Computed values

At the r²SCAN+rVV10 level, the 6-cation-layer free-standing (0001) slab of hexagonal wurtzite ZnO (P63mc) ((2×2) cell, OH⁻(ads) on the (+) face, H⁺(ads) on the (−) face, 2 of each per 36 Å²) (remark: not checked against measurements) shows a bulk-normalized polar displacement at the slab center (component along the bulk polarization) of 103 %, a magnitude of the in-plane cation off-centering relative to the anions at the slab center of 0.002 Å and an out-of-plane cation displacement relative to the anions at the slab centre (towards the positive face) of 0.641 Å.